Computed values

Compound  System  Functional  Remark  Barrier to pass through the sheet from its deepest physisorption well [eV]
one HCl molecule on suspended single-layer hexagonal BN with a 10-atom vacancy of two fused hexagonal rings, each of the 8 rim atoms bearing one H  the two faces of the relaxed defect are inequivalent, one labelled upper  RPBE-D3(0) on r2SCAN+rVV10 geometries  r2SCAN+rVV10 missed its lab check on the few such cases measured; partly strain, at r2SCAN+rVV10's lattice constant  0.23